First-principles data

Calculations on InGaAlTe3 in Cm with r²SCAN+D3(BJ) yield a reciprocal of the direction-averaged inverse hole effective mass of 0.656 m₀ and a mixing energy relative to Ga2AlTe3 and In2AlTe3 in the C2/m structure of 8.661 meV per atom.

Calculations on Al3GaS4F4 in P3m1 with PET-MAD-S 1.6+D3(BJ) (machine-learned potential) yield a volume of 18.8 Å³/atom.

With GGA-PBEsol, we obtain for a (1 1 0)-oriented Cs4KAu5 surface in P4/mmm (5.9 Å film) an ionization potential of 2.99 eV.

With PET-OMAD-S (machine-learned potential), we obtain for a neutral Pd-on-Pt antisite (Pd_Pt) in PtPdSi in Pnma (24-atom cell, from the pure elements) a formation energy of 0.03 eV.